Calculated properties

Tellurium on the oxygen site (Te_O) in baddeleyite-type HfO₂ (on the O site with 4 Hf neighbours at a mean 2.20 Å, net spin 1 μB at charge +3 and 0 μB at charge +2, in a metastable form at charge +2) was studied in r²SCAN (remark: it has rearranged away from the named sites; one charge is never the lowest (negative U); from an extrapolated curve; such barriers missed their lab check, and real ones can be far lower), where its ΔE_b for electron capture, q = +3 (classical, from potential energy curves along the configuration coordinate) equals 0.60 eV.